formula	space group	system	functional	remark	result
Al2WO6	P-31m	neutral Al vacancy, 27-atom cell	PBEsol	-	net spin moment of the cell 2.969 μB; largest spin moment on one atom 0.179 μB
Al3BP3As	Pmm2	Se substituting for As, 1 in 4	r2SCAN+D3(BJ)	doubtful	net spin moment of the cell 0.323 μB; largest spin moment on one atom 0.008 μB
monoclinic CoAuK2O4	Pm	nickel atom occupying a cobalt lattice site, 1 out of 4	r2SCAN+rVV10	-	net spin moment of the cell 7 μB; largest spin moment on one atom 1.621 μB
hexagonal NiBaO3	P63mc	cobalt atom occupying a nickel lattice site, 1 out of 6	PBEsol+SOC	-	net spin moment of the cell 0.994 μB; largest spin moment on one atom 0.604 μB; largest orbital moment on one atom, in size 0.401 μB
cubic FeRbCs2F6	Fm-3m	manganese atom occupying an iron lattice site, 1 out of 4	r2SCAN	-	net spin moment of the cell 19 μB; largest spin moment on one atom 4.266 μB
orthorhombic VCa2O3	Immm	chlorine atom occupying an oxygen lattice site (site 1 of 2), 1 out of 24	r2SCAN+D3(BJ)-ATM	-	net spin moment of the cell 1 μB; largest spin moment on one atom 2.705 μB
trigonal IrNaRbF6	P312	neutral native sodium interstitial, 27-atom simulation cell	LDA	-	net spin moment of the cell 2 μB; largest spin moment on one atom 0.463 μB
rhombohedral Zn2RbBO3Br2	R32	gallium atom occupying a zinc lattice site, 1 out of 8	LDA	-	net spin moment of the cell 1 μB; largest spin moment on one atom 0.418 μB
monoclinic NiSr2PoO6	C2/m	nitrogen atom occupying an oxygen lattice site (5-fold site), 1 out of 18	PBEsol	doubtful: the moment doesn't fit the electron count, so bands are partly filled on this k-mesh	net spin moment of the cell 0.874 μB; largest spin moment on one atom 0.356 μB
In2Al5As4Sb3	Cm	neutral As-on-Al antisite (site 4 of 5), 42-atom cell	r2SCAN	-	net spin moment of the cell 0.000 μB; largest spin moment on one atom 0.000 μB
Mg2CrCo3S8	R-3m	Zn substituting for Co, 1 in 6	r2SCAN	not the ground state; doubtful: the moment doesn't fit the electron count, so bands are partly filled on this k-mesh	net spin moment of the cell 5.222 μB; largest spin moment on one atom 2.787 μB
hexagonal MnFrBr3	P63/mmc	neutral native manganese interstitial, 30-atom simulation cell	PBEsol	not the ground state	net spin moment of the cell 33 μB; largest spin moment on one atom 4.332 μB
sanmartinite (WZnO4)	-	hydrogen atom occupying an oxygen lattice site (3-fold site), 1 out of 16	PBEsol	doubtful: the moment doesn't fit the electron count, so bands are partly filled on this k-mesh	net spin moment of the cell 0.895 μB; largest spin moment on one atom 0.234 μB
monoclinic Al2CaO4	P21/m	potassium atom occupying a calcium lattice site, 1 out of 4	PBEsol	doubtful: the moment doesn't fit the electron count, so bands are partly filled on this k-mesh	net spin moment of the cell 0.798 μB; largest spin moment on one atom 0.082 μB
trigonal InVSbF6	P3	neutral fluorine-site vacancy (2-fold site), 27-atom simulation cell	r2SCAN	-	net spin moment of the cell 8 μB; largest spin moment on one atom 2.320 μB
trigonal PtK2C6N6	P-31m	aluminum atom occupying a carbon lattice site, 1 out of 18	TASK	-	net spin moment of the cell 1 μB; largest spin moment on one atom 0.710 μB